Calculations on a C49 ZrSi2(001) slab (7.3-Å-thick slab) with GGA-PBEsol yield a work function of 4.33 eV. In the lab, ZrSi2 (Cmcm) shows a work function of 4.1 eV. With GGA-PBE, we obtain for a CsCl-type LaZn(110) slab in Pm-3m (10.6-Å-thick slab) a mean distance to the nearest neighbour of 3.164 Å, a distance between the film's outermost nuclei of 8.023 Å and a shortest distance between two atoms of 3.123 Å. Calculations on a two-dimensional crystal of Ge4S2SeTe in Cm (1 layer thick) with SCAN (remark: doubtful) yield an ionization energy of 4.74 eV. With r2SCAN meta-GGA, we obtain for a Pb5S3SeTe(11-20) slab in R3m (8.6-Å-thick slab) an ionization energy of 4.81 eV.